Calculated properties

| Formula | System | Method | Remark | E_b = E_slab + E_atom − E_slab+atom [eV] |
|---|---|---|---|---|
| single Re adatom on β-Si3N4(10-10) with 4.5 NH2 and 4.5 NH per nm² | unreacted with the surface | r2SCAN+rVV10 | this method missed its lab check | 0.76 |
| a single Sn adatom on bare TaC(100) | unreacted with the surface | GGA-PBEsol | the same calculation in r2SCAN+rVV10 missed its lab check; the program warned about an electronic state | 3.79 |
| single Zn adatom on a free monolayer of MoS2, with one top S in 16 missing | unreacted with the surface | HSE06+D3(BJ)//r2SCAN+rVV10 | the same calculation in r2SCAN+rVV10 missed its lab check | 1.51 |
| single Mg adatom on uncoated AlN(10-10) | unreacted with the surface | rev-vdW-DF2 | the same calculation in r2SCAN+rVV10 missed its lab check | 1.32 |
| Nb/1T-HfS2 monolayer (single adatom) | unreacted with the surface | GGA-PBEsol | the same calculation in r2SCAN+rVV10 missed its lab check; the program warned about an electronic state | 5.79 |
| single Sn adatom on uncoated TiC(100) | unreacted with the surface | GGA-PBEsol | the same calculation in r2SCAN+rVV10 missed its lab check; the program warned about an electronic state | 3.05 |
| single Pd adatom on α-cristobalite SiO2(101) with 2.4 OSiMe3 and 2.4 OH per nm² | unreacted with the surface | HSE06+D3(BJ)//r2SCAN+rVV10 | the same calculation in r2SCAN+rVV10 missed its lab check; may include a change of the surface itself; an atom lies within the surface; rests on an intact structure that is metastable against reacting with the surface | 1.43 |